First-principles data

| crystal | space group | theory | daylight through a 10 nm film [%] |
|---|---|---|---|
| NiAgF2 | R-3m | r2SCAN+U+rVV10 | 84 |
| AgTe2S | Cm | r2SCAN+rVV10 | 19 |